r2SCAN+rVV10 run on rubidium calcium chloride (RbCaCl3) (Pnma) finished: E_form = -2.64 eV/atom
the study of doping limits (r2SCAN+rVV10, against HSE06's band edges) run on ZrSnO3 (R-3) finished: p-type doping limit relative to the valence band maximum = 0.51 eV